Relaxed structures from a DFT study of O on C's site next to S on C's site in SiC (P63mc)

They can include metastable forms and reference structures, such as a clean host or a free molecule. Learned potentials proposed many of the starting structures, and made any amorphous part.

A periodic cell (C198OSSi200, charge +1, net moment 1 μB), relaxed in r2SCAN:
400
Lattice="15.3894 0 0 -7.6947 13.3276 0 0 0 20.1543" pbc="T T T"
Si 1.534 2.659 0.001
Si 4.605 2.653 0.009
Si -0.005 5.326 -0.002
Si 3.07 5.323 0
Si -4.633 13.314 0.006
Si -1.543 13.323 -0.002
C 15.332 0.014 1.842
C 9.228 10.657 1.838
C 9.221 0.002 1.882
C 12.281 0.004 1.871
C 1.535 2.648 1.896
C 4.6 2.64 1.903
C 7.686 2.662 1.888
C 10.761 2.669 1.883
C 13.833 2.668 1.88
C -0.003 5.322 1.888
C 3.071 5.318 1.892
C 6.144 5.315 1.889
C 9.225 5.331 1.885
C 12.303 5.335 1.886
C -1.54 7.993 1.887
C 1.535 7.989 1.888
C 4.608 7.989 1.89
C 7.681 7.97 1.857
C 10.767 8.003 1.886
C -3.076 10.663 1.883
C -0.002 10.66 1.886
C 3.068 10.66 1.884
C 6.127 10.667 1.856
C -4.655 13.291 1.93
C -1.544 13.324 1.884
Si 7.678 9.759 2.276
Si -6.25 12.429 2.386
Si -0.021 1.784 2.495
Si 6.151 1.768 2.526
Si 9.225 1.778 2.517
Si 12.295 1.782 2.509
Si -1.548 4.446 2.513
Si 1.533 4.427 2.522
Si 4.603 4.418 2.525
Si 7.688 4.435 2.518
Si 10.766 4.444 2.514
Si -3.081 7.112 2.516
Si -0.003 7.098 2.518
Si 3.067 7.093 2.52
Si 6.137 7.086 2.507
Si 9.235 7.105 2.507
Si -4.61 9.784 2.507
Si -1.535 9.768 2.518
Si 1.53 9.766 2.516
Si 4.593 9.764 2.505
Si -3.066 12.433 2.536
Si -0.003 12.437 2.52
Si 3.055 12.439 2.51
Si 6.107 12.451 2.486
Si 3.065 1.742 2.554
O -6.717 12.299 4.092
C -0.012 1.758 4.392
C 6.168 1.776 4.422
C 9.233 1.78 4.415
C 12.295 1.789 4.408
C -1.545 4.444 4.409
C 1.538 4.405 4.418
C 4.6 4.402 4.421
C 7.694 4.44 4.416
C 10.773 4.445 4.411
C -3.089 7.127 4.412
C 0.002 7.089 4.414
C 3.071 7.087 4.416
C 6.125 7.066 4.41
C 9.243 7.097 4.411
C -4.578 9.831 4.394
C -1.504 9.757 4.414
C 1.534 9.758 4.412
C 4.575 9.759 4.41
S 7.763 9.807 4.446
C -2.939 12.431 4.416
C 0.035 12.434 4.416
C 3.056 12.436 4.409
C 6.053 12.461 4.398
C 3.068 1.679 4.452
Si 9.235 0.005 5.043
Si 12.242 0.031 5.041
Si 15.254 0.021 4.997
Si 1.549 2.622 5.047
Si 7.697 2.666 5.045
Si 10.764 2.675 5.038
Si 13.836 2.672 5.032
Si -3.083 5.343 5.037
Si 0.003 5.314 5.039
Si 3.07 5.305 5.043
Si 6.135 5.282 5.046
Si 9.241 5.31 5.043
Si -4.621 8.04 5.039
Si -1.532 7.989 5.04
Si 1.534 7.982 5.04
Si 4.597 7.976 5.047
Si -3.003 10.669 5.05
Si 0.014 10.66 5.042
Si 3.037 10.662 5.041
Si 6.222 0.009 5.053
Si 4.609 2.621 5.056
Si 7.678 7.752 5.122
Si 5.939 10.763 5.116
Si -5.642 11.154 5.184
Si -4.442 13.206 5.196
C 6.186 0.009 6.946
C 9.246 0.005 6.933
C 12.31 0.006 6.927
C -1.534 2.667 6.918
C 1.545 2.657 6.93
C 4.634 2.669 6.943
C 7.705 2.671 6.935
C 10.777 2.672 6.927
C -3.077 5.339 6.924
C 0.004 5.326 6.926
C 3.079 5.324 6.93
C 6.159 5.329 6.933
C 9.24 5.335 6.93
C -4.614 8.018 6.921
C -1.533 7.995 6.927
C 1.54 7.993 6.928
C 4.615 7.992 6.928
C -6.126 10.718 6.948
C -3.047 10.668 6.944
C 0.012 10.663 6.931
C 3.077 10.663 6.929
C 6.143 10.672 6.947
C -7.662 13.314 6.868
C 3.157 0.04 7.05
C 7.697 7.988 6.95
Si 13.859 0.893 7.543
Si 9.246 8.913 7.543
Si 1.574 0.892 7.563
Si 4.669 0.917 7.618
Si 7.713 0.896 7.573
Si 10.774 0.9 7.568
Si 3.088 3.548 7.564
Si 0.007 3.551 7.558
Si 6.165 3.556 7.569
Si 9.241 3.558 7.565
Si 12.314 3.561 7.557
Si -1.534 6.22 7.557
Si 1.542 6.215 7.56
Si 4.615 6.211 7.564
Si 7.7 6.201 7.581
Si 10.775 6.231 7.556
Si -3.061 8.895 7.564
Si 0.003 8.886 7.561
Si 3.073 8.882 7.563
Si 6.146 8.88 7.564
Si -4.565 11.578 7.614
Si -1.517 11.557 7.575
Si 1.541 11.556 7.566
Si 4.596 11.565 7.583
Si 7.707 11.56 7.558
C 13.862 0.887 9.439
C 12.317 3.557 9.45
C 10.776 6.227 9.45
C 9.236 8.898 9.441
C 7.698 11.557 9.448
C 1.544 0.885 9.456
C 4.647 0.903 9.498
C 7.709 0.895 9.465
C 10.78 0.894 9.458
C 0.006 3.554 9.451
C 3.085 3.551 9.459
C 6.164 3.56 9.463
C 9.24 3.56 9.457
C -1.534 6.221 9.452
C 1.543 6.219 9.454
C 4.62 6.22 9.456
C 7.698 6.221 9.464
C -3.072 8.889 9.457
C 0.004 8.887 9.455
C 3.08 8.886 9.454
C 6.157 8.888 9.451
C -4.596 11.554 9.491
C -1.527 11.558 9.468
C 1.544 11.554 9.458
C 4.616 11.555 9.462
Si 0.007 0.003 10.08
Si 3.095 0.009 10.092
Si 6.175 0.006 10.101
Si 9.242 0.004 10.085
Si 12.317 0.007 10.078
Si -1.533 2.668 10.072
Si 1.544 2.665 10.079
Si 4.628 2.675 10.098
Si 7.702 2.671 10.086
Si 10.778 2.671 10.08
Si -3.074 5.336 10.074
Si 0.003 5.331 10.076
Si 3.08 5.33 10.08
Si 6.158 5.333 10.086
Si 9.241 5.335 10.082
Si -4.613 8.004 10.074
Si -1.534 7.998 10.078
Si 1.54 7.996 10.079
Si 4.617 7.996 10.079
Si 7.7 8.003 10.074
Si -6.147 10.669 10.081
Si -3.062 10.663 10.094
Si 0.006 10.664 10.084
Si 3.077 10.662 10.084
Si 6.16 10.666 10.078
C 0.002 0.002 11.965
C 3.083 0.005 11.977
C 6.165 0.001 11.983
C 9.238 0.001 11.971
C 12.316 0.003 11.964
C -1.537 2.666 11.96
C 1.542 2.666 11.967
C 4.621 2.673 11.981
C 7.698 2.669 11.972
C 10.775 2.668 11.967
C -3.077 5.333 11.962
C 0.002 5.331 11.964
C 3.08 5.332 11.968
C 6.157 5.334 11.971
C 9.236 5.334 11.967
C -4.616 8.001 11.963
C -1.536 7.997 11.966
C 1.541 7.996 11.966
C 4.618 7.998 11.965
C 7.697 8 11.962
C -6.155 10.665 11.967
C -3.07 10.662 11.977
C 0.005 10.662 11.971
C 3.08 10.662 11.968
C 6.158 10.664 11.963
Si 0.002 1.779 12.595
Si 3.081 1.781 12.604
Si 6.159 1.78 12.606
Si 9.236 1.779 12.599
Si 12.314 1.78 12.594
Si -1.538 4.444 12.592
Si 1.54 4.443 12.597
Si 4.618 4.446 12.605
Si 7.697 4.445 12.6
Si 10.775 4.445 12.596
Si -3.076 7.11 12.593
Si 0.001 7.107 12.596
Si 3.078 7.108 12.597
Si 6.158 7.11 12.596
Si 9.236 7.111 12.594
Si -4.614 9.776 12.597
Si -1.534 9.773 12.602
Si 1.541 9.772 12.599
Si 4.618 9.774 12.595
Si 7.697 9.776 12.595
Si -6.152 12.442 12.597
Si -3.072 12.441 12.604
Si 0.006 12.438 12.606
Si 3.081 12.44 12.596
Si 6.158 12.441 12.594
C -0.001 1.779 14.489
C 3.077 1.779 14.497
C 6.155 1.778 14.499
C 9.233 1.778 14.494
C 12.31 1.779 14.488
C -1.54 4.443 14.488
C 1.538 4.442 14.493
C 4.615 4.443 14.498
C 7.694 4.443 14.494
C 10.772 4.444 14.49
C -3.078 7.109 14.488
C -0.001 7.107 14.492
C 3.076 7.106 14.492
C 6.154 7.108 14.49
C 9.233 7.109 14.489
C -4.617 9.774 14.49
C -1.537 9.772 14.495
C 1.538 9.771 14.493
C 4.615 9.772 14.488
C 7.693 9.774 14.489
C -6.157 12.44 14.491
C -3.078 12.439 14.497
C 0 12.438 14.498
C 3.077 12.438 14.49
C 6.154 12.439 14.488
Si -0.002 0.002 15.108
Si 3.077 0.001 15.114
Si 6.155 0 15.118
Si 9.233 0 15.114
Si 12.309 0.001 15.107
Si -1.541 2.668 15.11
Si 1.537 2.666 15.115
Si 4.615 2.665 15.12
Si 7.694 2.666 15.117
Si 10.771 2.667 15.112
Si -3.079 5.332 15.111
Si -0.002 5.33 15.114
Si 3.075 5.33 15.117
Si 6.154 5.33 15.115
Si 9.233 5.332 15.111
Si -4.617 7.996 15.109
Si -1.539 7.995 15.114
Si 1.537 7.995 15.114
Si 4.614 7.995 15.111
Si 7.693 7.996 15.108
Si -6.156 10.662 15.108
Si -3.077 10.661 15.113
Si 0 10.66 15.117
Si 3.075 10.661 15.11
Si 6.153 10.662 15.106
C 3.073 -0.001 17.003
C 6.151 -0.001 17.008
C 9.228 -0.001 17.002
C 12.304 0.001 16.994
C 15.383 0.002 16.998
C 1.534 2.663 17.005
C 4.611 2.661 17.01
C 7.69 2.665 17.006
C 10.768 2.667 17.001
C 13.846 2.668 16.998
C -0.004 5.329 17.004
C 3.073 5.327 17.007
C 6.15 5.326 17.004
C 9.231 5.33 17
C 12.308 5.332 17.001
C -1.541 7.994 17.004
C 1.535 7.993 17.004
C 4.611 7.993 17.001
C 7.69 7.993 16.998
C 10.771 7.995 16.998
C -3.079 10.66 17.001
C -0.003 10.659 17.005
C 3.072 10.659 16.999
C 6.148 10.661 16.995
C 9.231 10.66 16.998
Si 1.535 0.887 17.629
Si 4.61 0.884 17.639
Si 7.689 0.888 17.633
Si 10.764 0.89 17.626
Si 13.839 0.892 17.618
Si 6.149 3.549 17.637
Si -0.004 3.552 17.633
Si 3.073 3.55 17.637
Si 9.228 3.553 17.631
Si 12.306 3.556 17.629
Si -1.542 6.218 17.633
Si 1.535 6.216 17.634
Si 4.611 6.215 17.632
Si 7.689 6.212 17.623
Si 10.769 6.218 17.629
Si -3.08 8.883 17.63
Si -0.003 8.883 17.633
Si 3.072 8.882 17.63
Si 6.148 8.881 17.619
Si 9.231 8.879 17.617
Si -4.616 11.55 17.622
Si -1.541 11.549 17.632
Si 1.534 11.55 17.63
Si 4.607 11.552 17.618
Si 7.687 11.55 17.613
C 1.53 0.882 19.53
C 4.603 0.877 19.543
C 7.686 0.888 19.527
C 10.759 0.892 19.521
C 13.829 0.894 19.51
C -0.005 3.548 19.531
C 3.071 3.547 19.535
C 6.143 3.544 19.535
C 9.225 3.553 19.528
C 12.302 3.556 19.525
C -1.543 6.216 19.53
C 1.534 6.214 19.531
C 4.609 6.214 19.531
C 7.685 6.204 19.519
C 10.765 6.219 19.527
C -3.081 8.883 19.528
C -0.003 8.882 19.53
C 3.072 8.882 19.529
C 6.146 8.88 19.518
C 9.227 8.876 19.514
C -4.614 11.547 19.518
C -1.541 11.548 19.527
C 7.682 11.549 19.509
C 1.532 11.55 19.527
C 4.6 11.555 19.514
Si 9.223 0.001 20.147
Si 12.291 0.006 20.134
Si 15.363 0.006 20.112
Si 10.763 2.667 20.146
Si 13.838 2.668 20.142
Si 6.144 5.319 20.15
Si 9.228 5.326 20.147
Si 12.306 5.332 20.149
Si 4.607 7.989 20.146
Si 7.686 7.975 20.109
Si 10.771 7.994 20.144
Si -6.153 10.662 20.095
Si -3.074 10.66 20.147
Si 3.066 10.66 20.144
Si 6.132 10.667 20.105
Si 7.687 2.661 20.152
Si -1.542 7.993 20.151
Si 1.533 7.991 20.151
Si -0.004 10.66 20.15

A periodic cell (C198OSSi200), relaxed in r2SCAN:
400
Lattice="15.3894 0 0 -7.6947 13.3276 0 0 0 20.1543" pbc="T T T"
Si 12.309 0.002 -0.002
Si 15.388 0 0
Si 13.847 2.667 -0.001
Si -3.078 5.331 0
Si -0.001 5.333 0
Si -4.615 7.997 0.001
Si -1.538 7.997 0
Si 1.539 7.998 -0.001
Si -6.156 10.661 0
Si -3.076 10.663 -0.001
Si 6.155 10.662 0
C 6.156 -0.001 1.884
C 9.233 -0.001 1.884
C 12.31 0.001 1.889
C 15.388 0 1.89
C 1.535 2.667 1.885
C 4.615 2.664 1.882
C 7.696 2.664 1.882
C 10.772 2.667 1.885
C 13.847 2.666 1.89
C -3.078 5.331 1.89
C -0.001 5.332 1.89
C 3.075 5.332 1.885
C 6.156 5.332 1.883
C 9.235 5.331 1.885
C -4.616 7.997 1.891
C -1.539 7.997 1.89
C 1.538 7.997 1.889
C 4.614 7.999 1.885
C 7.697 7.998 1.886
C -6.156 10.662 1.89
C -3.077 10.663 1.889
C 0 10.663 1.888
C 3.076 10.663 1.888
C 6.155 10.663 1.89
C -4.618 13.325 1.885
Si -0.004 1.777 2.516
Si 3.071 1.774 2.505
Si 6.156 1.775 2.507
Si 9.237 1.775 2.51
Si 12.308 1.778 2.52
Si -1.54 4.443 2.52
Si 1.537 4.443 2.516
Si 4.614 4.444 2.504
Si 7.698 4.442 2.507
Si 10.772 4.442 2.519
Si -3.078 7.108 2.52
Si 0 7.109 2.519
Si 3.077 7.109 2.516
Si 6.156 7.115 2.505
Si 9.234 7.107 2.518
Si -4.617 9.774 2.519
Si -1.538 9.774 2.519
Si 1.538 9.775 2.518
Si 4.615 9.776 2.517
Si 7.694 9.775 2.518
Si -6.158 12.438 2.517
Si -3.078 12.439 2.516
Si 0 12.44 2.517
Si 3.077 12.44 2.518
Si 6.153 12.44 2.519
C -0.005 1.776 4.412
C 3.064 1.77 4.398
C 6.155 1.775 4.405
C 9.242 1.772 4.405
C 12.307 1.778 4.418
C -1.54 4.443 4.415
C 1.538 4.442 4.414
C 4.614 4.444 4.401
C 7.696 4.442 4.405
C 10.771 4.442 4.418
C -3.078 7.109 4.415
C 0 7.109 4.415
C 3.078 7.109 4.414
C 6.156 7.123 4.396
C 9.233 7.106 4.416
C -4.617 9.774 4.415
C -1.539 9.775 4.415
C 1.539 9.774 4.415
C 4.616 9.776 4.413
C 7.694 9.776 4.414
C -6.159 12.438 4.414
C -3.079 12.44 4.414
C 0 12.44 4.416
C 3.077 12.439 4.414
C 6.153 12.44 4.415
Si 12.309 0.001 5.041
Si 15.386 -0.001 5.037
Si 1.53 2.664 5.03
Si 4.598 2.655 4.991
Si 7.71 2.656 5.007
Si 10.77 2.667 5.048
Si 13.846 2.665 5.037
Si -3.078 5.332 5.039
Si -0.002 5.332 5.037
Si 3.076 5.332 5.032
Si 9.235 5.329 5.042
Si 6.157 5.353 4.989
Si -4.616 7.997 5.038
Si -1.539 7.998 5.038
Si 1.538 7.998 5.037
Si 4.615 8.002 5.032
Si 7.697 8.001 5.033
Si -6.156 10.662 5.037
Si -3.078 10.662 5.038
Si 0 10.663 5.039
Si 3.077 10.664 5.038
Si 6.155 10.664 5.037
Si -4.621 13.323 5.033
Si -1.539 13.326 5.038
Si 1.541 13.325 5.042
C 3.072 -0.001 6.925
C 6.155 0.001 6.933
C 9.235 0.001 6.93
C 12.31 0 6.929
C 15.385 -0.001 6.927
C 1.53 2.662 6.921
C 4.588 2.653 6.884
C 7.702 2.657 6.902
C 10.762 2.668 6.944
C 13.846 2.664 6.924
C -3.078 5.332 6.926
C 0 5.332 6.926
C 3.079 5.331 6.929
C 9.231 5.327 6.939
C 6.156 5.361 6.878
C -4.617 7.996 6.927
C -1.538 7.998 6.926
C 1.541 7.997 6.927
C 4.618 7.999 6.924
C 7.694 8 6.925
C -3.079 10.662 6.927
C 0.001 10.663 6.928
C 3.08 10.662 6.926
C 6.155 10.663 6.927
C 9.232 10.662 6.926
Si 6.14 3.564 7.289
Si 3.059 3.553 7.545
Si 4.615 6.228 7.549
Si 1.531 0.885 7.557
Si 4.611 0.878 7.55
Si 7.699 0.88 7.582
Si 10.773 0.887 7.573
Si 13.846 0.888 7.561
Si -0.01 3.555 7.554
Si 9.222 3.553 7.598
Si 12.311 3.557 7.563
Si -1.539 6.222 7.558
Si 1.536 6.222 7.558
Si 7.702 6.228 7.552
Si 10.777 6.22 7.563
Si -3.076 8.884 7.558
Si 0.001 8.886 7.559
Si 3.078 8.888 7.558
Si 6.157 8.89 7.559
Si 9.237 8.887 7.558
Si -4.619 11.546 7.558
Si -1.539 11.546 7.562
Si 1.542 11.549 7.565
Si 4.616 11.552 7.562
Si 7.693 11.55 7.56
S 6.171 3.536 9.41
C -0.015 3.559 9.447
C 3.026 3.552 9.447
C 12.33 3.563 9.448
C 7.716 0.819 9.461
C 1.529 0.883 9.456
C 4.595 0.861 9.458
C 10.783 0.883 9.466
C 13.85 0.889 9.456
C 9.25 3.563 9.508
C -1.532 6.225 9.451
C 1.542 6.22 9.453
C 4.609 6.243 9.457
C 7.712 6.245 9.457
C 10.782 6.226 9.453
C -3.073 8.883 9.451
C 0.004 8.883 9.453
C 3.08 8.884 9.453
C 6.159 8.888 9.456
C 9.243 8.89 9.453
C -4.621 11.538 9.454
C -1.542 11.54 9.454
C 1.555 11.523 9.456
C 4.62 11.548 9.457
C 7.695 11.548 9.456
Si 1.487 2.659 10.082
Si 10.809 2.666 10.108
Si 13.847 2.667 10.082
Si -3.066 5.336 10.08
Si -0.001 5.334 10.078
Si 3.07 5.334 10.087
Si 9.257 5.34 10.106
Si -4.606 7.999 10.084
Si -1.533 7.999 10.079
Si 1.541 7.998 10.079
Si 4.611 8.022 10.086
Si 7.711 8.023 10.087
Si -3.076 10.653 10.08
Si 0.006 10.658 10.081
Si 3.085 10.654 10.084
Si 6.156 10.665 10.083
Si 9.232 10.658 10.083
Si -4.645 13.296 10.087
Si -1.532 13.31 10.089
Si 1.565 13.289 10.11
Si 4.62 13.325 10.088
Si 7.684 13.322 10.084
Si 4.394 2.552 10.164
Si 6.166 5.538 10.169
Si 8.178 2.33 10.485
O 6.865 2.472 11.512
C 4.448 2.641 12.01
C -1.518 2.667 11.968
C 1.49 2.661 11.969
C 10.912 2.706 11.975
C 0.01 5.335 11.966
C 3.084 5.328 11.968
C 6.2 5.292 12.003
C -3.046 5.354 11.966
C 9.311 5.408 11.97
C -4.597 8.021 11.969
C -1.528 8.003 11.966
C 1.547 7.995 11.967
C 4.634 7.979 11.972
C 7.702 7.997 11.973
C -3.086 10.646 11.967
C 3.097 10.642 11.971
C 0.002 10.656 11.968
C 6.159 10.655 11.971
C 9.228 10.653 11.971
C -4.645 13.308 11.977
C -1.58 13.259 11.975
C 1.558 13.271 12
C 4.622 13.322 11.976
C 7.686 13.32 11.973
Si 9.328 1.85 12.45
Si 2.97 1.749 12.635
Si 5.936 1.67 12.569
Si -0.02 1.771 12.605
Si 12.355 1.777 12.611
Si -1.528 4.445 12.598
Si 1.534 4.439 12.601
Si 4.612 4.43 12.61
Si 7.863 4.423 12.645
Si 10.816 4.462 12.598
Si -3.064 7.121 12.597
Si 0.006 7.111 12.597
Si 3.084 7.107 12.6
Si 6.178 7.093 12.626
Si 9.263 7.141 12.605
Si -4.614 9.774 12.601
Si -1.535 9.774 12.597
Si 1.545 9.774 12.597
Si 4.627 9.761 12.604
Si 7.693 9.769 12.605
Si -6.175 12.421 12.606
Si -3.107 12.397 12.606
Si 0.011 12.431 12.608
Si 3.084 12.422 12.614
Si 6.15 12.431 12.604
C 6.148 1.784 14.438
C 9.237 1.784 14.431
C -0.005 1.773 14.5
C 3.055 1.767 14.515
C 12.322 1.772 14.501
C -1.534 4.442 14.495
C 1.541 4.439 14.496
C 4.622 4.443 14.497
C 7.707 4.473 14.53
C 10.781 4.451 14.492
C -3.072 7.113 14.494
C 0.004 7.109 14.493
C 3.081 7.107 14.494
C 6.16 7.112 14.507
C 9.244 7.121 14.499
C -4.615 9.777 14.498
C -1.537 9.776 14.494
C 1.542 9.775 14.494
C 4.62 9.77 14.498
C 7.695 9.771 14.499
C -6.163 12.433 14.5
C -3.087 12.436 14.499
C -0.002 12.439 14.496
C 3.087 12.435 14.503
C 6.156 12.434 14.499
Si 6.157 0 15.103
Si 9.238 0.017 15.088
Si 1.526 2.664 15.13
Si 4.61 2.666 15.109
Si 7.711 2.671 15.064
Si 10.767 2.664 15.089
Si 13.848 2.665 15.123
Si -3.074 5.334 15.115
Si 0.001 5.332 15.117
Si 3.08 5.331 15.118
Si 6.167 5.337 15.127
Si 9.245 5.345 15.126
Si -4.609 8.001 15.121
Si -1.535 7.999 15.117
Si 1.541 7.999 15.116
Si 4.619 7.997 15.122
Si 7.703 7.997 15.124
Si -3.077 10.66 15.121
Si 0.002 10.665 15.115
Si 3.081 10.663 15.119
Si 6.157 10.66 15.121
Si 9.233 10.658 15.122
Si -4.627 13.318 15.128
Si 4.619 13.326 15.122
Si 7.69 13.324 15.122
C 6.154 0.005 16.994
C 9.234 0.004 16.991
C 12.313 0 17.011
C 15.388 -0.001 17.011
C -1.539 2.667 17.011
C 1.534 2.666 17.014
C 4.616 2.662 16.997
C 7.692 2.661 16.977
C 10.771 2.666 16.991
C -3.074 5.334 17.006
C 0.001 5.332 17.007
C 3.078 5.331 17.006
C 6.153 5.331 17.013
C 9.241 5.336 17.013
C -4.612 7.999 17.011
C -1.536 7.998 17.007
C 1.54 7.997 17.005
C 4.617 7.996 17.01
C 7.697 7.996 17.011
C -6.156 10.66 17.01
C -3.077 10.662 17.009
C 0.001 10.663 17.004
C 3.079 10.661 17.008
C 6.156 10.661 17.01
C -4.621 13.324 17.013
Si 1.536 0.887 17.64
Si 4.616 0.887 17.631
Si 7.697 0.892 17.62
Si 10.77 0.891 17.626
Si 13.849 0.889 17.639
Si -0.004 3.557 17.64
Si 3.077 3.554 17.633
Si 6.16 3.55 17.623
Si 9.232 3.551 17.62
Si 12.307 3.555 17.63
Si -1.538 6.221 17.636
Si 1.539 6.221 17.635
Si 4.617 6.219 17.638
Si 7.697 6.218 17.635
Si 10.777 6.221 17.639
Si -3.075 8.886 17.638
Si 0.002 8.887 17.635
Si 3.078 8.886 17.637
Si 6.157 8.884 17.638
Si 9.236 8.884 17.639
Si -4.617 11.547 17.639
Si 7.694 11.549 17.639
Si -1.537 11.554 17.63
Si 1.54 11.557 17.628
Si 4.617 11.551 17.638
C 1.537 0.888 19.534
C 4.616 0.888 19.527
C 7.694 0.888 19.522
C 10.772 0.89 19.526
C 13.85 0.889 19.534
C -0.002 3.556 19.534
C 3.078 3.554 19.528
C 6.156 3.552 19.523
C 9.232 3.553 19.522
C 12.31 3.555 19.528
C -1.539 6.221 19.533
C 1.538 6.221 19.531
C 4.615 6.22 19.532
C 7.695 6.22 19.531
C 10.775 6.221 19.534
C -3.076 8.886 19.534
C 0.001 8.886 19.532
C 3.077 8.886 19.532
C 6.156 8.885 19.533
C 9.235 8.885 19.533
C -4.617 11.549 19.533
C -1.539 11.552 19.527
C 1.539 11.552 19.526
C 4.617 11.551 19.533
C 7.695 11.55 19.534
Si 6.157 0 20.147
Si 9.233 0.001 20.147
Si 4.617 2.665 20.146
Si 7.695 2.664 20.144
Si 10.771 2.666 20.147
Si 3.076 5.332 20.15
Si 6.156 5.33 20.146
Si 9.235 5.33 20.148
Si 1.537 2.667 20.15
Si 4.615 7.998 20.151
Si 7.696 7.997 20.151
Si 0.001 10.664 20.15
Si 3.077 10.664 20.152
Si -4.617 13.326 20.15
